Simulation summary

monoclinic Cd3O2 (cadmium oxide) (Cc); r²SCAN; out-of-plane (⊥ ab) electron effective mass m* 0.27 m0; electron effective mass along [010] 0.56 m0; me* along a 0.62 m0
rhombohedral Na2TlHoI6 (sodium thallium holmium iodide) (R3); r2SCAN+rVV10; electron effective mass in the ab plane 1.2 m0; electron effective mass along c 1.1 m0
monoclinic CaSnSiS4 (P2_1/m); r2SCAN+rVV10; electron effective mass along [010] 0.49 m0; electron effective mass in a direction tilted 20 degrees from the perpendicular to the ab plane 1.0 m0; electron effective mass me* at 20° from a 3.5 m0
triclinic CaAl2SiO6 (P1); r²SCAN; me* (10° from [001]) 0.43 m0; electron effective mass at 9° from the b axis 0.47 m0; effective electron mass at 13° to the a* axis 0.49 m0